Calculated properties

Crystal  Symmetry  System  Method  Remark  Result
orthorhombic W2MoO9  Cmmm  -  PET-OMAD-S (machine-learned potential)  without LO-TO splitting  ω_max(Γ) 947 cm⁻¹
ZrTi3O8  P2  at 10 GPa  HSEsol  -  calculated Eg (direct) 4.522 eV